TiIrPtFe (Pmmm, #47) was studied in optB88-vdW, where its ΔH_f equals -0.64 eV per atom.

Within MACE-MPA-0 (machine-learned potential), NaAlSnPbO6 (R3) is found to have a ΔH_f of -1.89 eV per atom.

Sr2Pt2GaGe (P4mm, #99) was studied in DFT (PBEsol), where its ΔH_f equals -0.71 eV per atom.

Within rVV10, TlHSe (P-1, #2) is found to have a ΔH_f of -0.06 eV per atom.

Within DFT (LDA), Pb2As2STe4 (R3m, #160) (remark: doubtful: it includes the strain energy of another functional's geometry) is found to have a ΔH_f of -0.14 eV per atom.

Within DFT (LDA), ZrV3 (Fm-3m, #225) is found to have a ΔH_f of 0.19 eV per atom.

Within rSCAN, SiGeC2 (Ama2, #40) (remark: doubtful: it includes the strain energy of another functional's geometry) is found to have a ΔH_f of 0.88 eV per atom.

Within SCAN, BePbSb2 (I-42d, #122) is found to have a ΔH_f of 0.06 eV per atom.

Within PET-OMAD-S (machine-learned potential), InGaAl2P4 (Amm2, #38) is found to have a ΔH_f of -0.42 eV per atom.

BaSnN (P4_2/mmc, #131) was studied in MACE-MPA-0 (machine-learned potential), where its ΔH_f equals -0.22 eV per atom.

Within DFT (r2SCAN), KNaO (P4/nmm) is found to have a ΔH_f of -1.30 eV per atom.

KInGe2O6 (C2/c, #15) was studied in r²SCAN+D3(BJ) (remark: doubtful: it includes the strain energy of another functional's geometry), where its ΔH_f equals -1.95 eV per atom.

TaWS4 (P-6m2, #187) was studied in BEEF-vdW, where its ΔH_f equals -0.95 eV per atom.

TiPtZn (Cmcm, #63) was studied in DFT (PBEsol), where its ΔH_f equals -0.72 eV per atom.

Within hybrid DFT (HSE06), Au3Ag (P-6m2) is found to have a ΔH_f of -0.01 eV per atom.

V4MoC4 (I4/m, #87) was studied in hybrid DFT (HSE06), where its ΔH_f equals -0.58 eV per atom.